First-principles data

Calculations on AlGaPSb (Pm) with DFT-LDA (remark: doubtful) yield a mean electron effective mass of 0.15 m_e. With GFN1-xTB (tight binding), we obtain for ordered Ge0.25Si0.75 (R3m) a lowest optical phonon at the zone centre (negative if imaginary) of 79.09 cm⁻¹. With r²SCAN, we obtain for LiBiO3 (lithium bismuthate) (R-3) a static dielectric constant of 13. With rev-vdW-DF2, we obtain for B2NP (P-6m2) a density of 2.251 g/cm³, a mean distance to the nearest neighbour of 1.686 Å, a lattice constant a of 2.919 Å, a lattice constant c of 6.655 Å and a mean distance from the B site to its 3 nearest neighbours of 1.686 Å. Calculations on Se4SnV (P3m1) (ε_biax = -1% in the (0001) plane) with PBE+D3(BJ) yield a density of states within about 0.2 eV of the Fermi level of 0.394 states/eV per atom, a spin polarisation near the Fermi level of 68.23 %, a largest spin moment on one atom of 1.273 μB, an energy relative to the unstrained cell of 1.609 meV/atom and a mean in-plane stress, positive in tension of -1.203 GPa. With GGA-PBEsol, we obtain for LaLuAl2O6 (R32) (+1% uniaxial strain along [0001]) a lattice constant a of 5.287 Å, a lattice constant c of 12.95 Å, a density of 7.370 g/cm³, a mean distance to the nearest neighbour of 1.979 Å, a shortest distance from Lu to its first shell of neighbours of 2.222 Å and a longest distance from Lu to its first shell of neighbours of 2.222 Å. As measured, unstrained Cd4SiS6 (monoclinic, Cc) has a band gap of 2.75 eV. Calculations on Cd4SiS6 (Cc) (+4.5% shear strain between [010] and [001]) with GLLB-SC yield a computed band gap of 2.9 eV. Calculations on ordered Ge1.5Si1.5N4 (R-3m) with GGA-PBE yield a hole mass (harmonic mean over directions) of 0.823 m_e. Experiment gives SnS2 (P-3m1) a band gap of 2.28 eV (single crystal, 300 K, indirect, XPS and IPES). Calculations on SnS2 (Fd-3m) with PBEsol+SOC yield a computed band gap of 1.0 eV. Calculations on Al2CoLi (Fm-3m) with GGA-PBE yield an elastic constant C44 of 104.6 GPa, a Poisson's ratio (Hill average) of 0.236, a longitudinal speed of sound in a polycrystal of 7.156 km/s, a transverse speed of sound in a polycrystal of 4.207 km/s and an elastic Debye temperature of 597.0 K. Calculations on Ge2HfN4O2Si (P1) (under uniaxial strain of -1% in the [010] direction) with GGA-PBE yield a hole mass (harmonic mean over directions) of 4.342 m_e, an energy relative to the unstrained cell of 0.624 meV/atom and a uniaxial stress, positive in tension of -1.225 GPa. Calculations on ordered MgSe0.8Te0.2 (I-4m2) with GGA-PBE yield a density of 3.317 g/cm³, a mean distance to the nearest neighbour of 2.624 Å, a lattice constant a of 4.318 Å, a lattice constant c of 30.34 Å and a mean distance from the Mg site to its 4 nearest neighbours of 2.640 Å.